Hf substituting for W in WMoO4 in P-6m2 (1 in 4) was studied in PBE0 (remark: doubtful), where its net spin magnetization integrated over the cell equals 0.222 μB and its max. atomic spin moment ms equals 0.037 μB.
A neutral nitrogen vacancy defect (next to 3 Mo and 3 Nb) in hexagonal TiNb2MoN4 in P-6m2, no. 187 (32 atoms per supercell) was studied in DFT-PBE (remark: doubtful), where its net spin magnetization integrated over the cell equals 0.880 μB.
Cd substituting for Ga in In2GaAlN4 in I-4 (1 in 4) was studied in DFT (LDA) (remark: doubtful), where its net spin magnetization integrated over the cell equals 0.000 μB and its max. atomic spin moment ms equals 0.000 μB.
A neutral oxygen vacancy defect (site 1 of 3) in monoclinic CaV2O6 in C2/m, no. 12 (27 atoms per supercell) was studied in DFT-PBE, where its net spin magnetization integrated over the cell equals 2 μB.
A selenium atom occupying a chlorine lattice site in rock-salt NaCl in Fm-3m, no. 225 (on 1 of 16 sublattice sites) was studied in DFT-PBE, where its net spin magnetization integrated over the cell equals 0.996 μB and its max. atomic spin moment ms equals 0.477 μB.
A neutral Se-on-Bi antisite (site 3 of 3) in nevskite (BiSe) in P-3m1 (36-atom cell) was studied in SCAN (remark: doubtful), where its net spin magnetization integrated over the cell equals 0.000 μB and its max. atomic spin moment ms equals 0.000 μB.
Within DFT-PBEsol, Ge substituting for P (site 1 of 5) in In4AlP5 in R3m (5% Ge) (remark: doubtful) is found to have a net spin magnetization integrated over the cell of 0.451 μB and a max. atomic spin moment ms of 0.059 μB.
A hafnium atom occupying an indium lattice site (site 1 of 2) in monoclinic ordered In0.5Al0.5Sb in Cm, no. 8 (25% Hf-doped) was studied in DFT-r2SCAN (remark: doubtful: the moment doesn't fit the electron count, so bands are partly filled on this k-mesh), where its net spin magnetization integrated over the cell equals 0.875 μB and its max. atomic spin moment ms equals 0.425 μB.
Within r²SCAN+rVV10, a chlorine atom occupying an oxygen lattice site (2-fold site) in wolframite-type ZnWO4 (on 1 of 16 sublattice sites) is found to have a net spin magnetization integrated over the cell of 1 μB and a max. atomic spin moment ms of 0.332 μB.
An arsenic atom occupying a selenium lattice site in hexagonal MoSeTe in P-6m2, no. 187 (on 1 of 8 sublattice sites) was studied in PBE+D3(BJ) (remark: doubtful), where its net spin magnetization integrated over the cell equals 0.192 μB and its max. atomic spin moment ms equals 0.020 μB.
Within DFT-r2SCAN, a neutral aluminum vacancy defect (site 2 of 2) in trigonal Sc3InAl2N6 in P3m1, no. 156 (48 atoms per supercell) (remark: doubtful: the moment doesn't fit the electron count, so bands are partly filled on this k-mesh) is found to have a net spin magnetization integrated over the cell of 2.692 μB and a max. atomic spin moment ms of 0.469 μB.
Within DFT-PBE, a gallium atom occupying a germanium lattice site (site 1 of 2) in monoclinic GeSi2N4 in Pm, no. 6 (on 1 of 4 sublattice sites) (remark: doubtful: the moment doesn't fit the electron count, so bands are partly filled on this k-mesh) is found to have a net spin magnetization integrated over the cell of 0.711 μB and a max. atomic spin moment ms of 0.081 μB.
Within DFT-PBE, P substituting for S (site 3 of 4) in HfZrS4 in P-3m1 (1 in 24) (remark: doubtful) is found to have a net spin magnetization integrated over the cell of 0.114 μB and a max. atomic spin moment ms of 0.041 μB.
A neutral aluminum vacancy defect (4-fold site) in monoclinic Al4SnO8 in C2/m, no. 12 (26 atoms per supercell) was studied in DFT-PBEsol, where its net spin magnetization integrated over the cell equals 3 μB and its max. atomic spin moment ms equals 0.515 μB.
A neutral indium vacancy defect (site 1 of 6) in trigonal ordered In0.75Ga0.25N in P3m1, no. 156 (48 atoms per supercell) was studied in DFT-PBE, where its net spin magnetization integrated over the cell equals 3 μB and its max. atomic spin moment ms equals 0.708 μB.
Within PBE+D3(BJ), a neutral P-on-Ga antisite in GaAl2P3 in P3m1 (24-atom cell) is found to have a net spin magnetization integrated over the cell of 0.004 μB and a max. atomic spin moment ms of 0.000 μB.